Computed values

[r²SCAN+rVV10] surface-hydroxylated m-ZrO2(001) having 7.5 bridging hydroxyls (OH) per nm² and then taking up 3.7 HF/nm², A = 1.07 nm² per surface cell (remark: from a provisional projection): bond-averaged H-O ICOHP for added H atoms with O coordination number 1 = -9.28 eV, ICOBI bond index of the H–O bonds, averaged over added H with O coordination number 1 = 0.78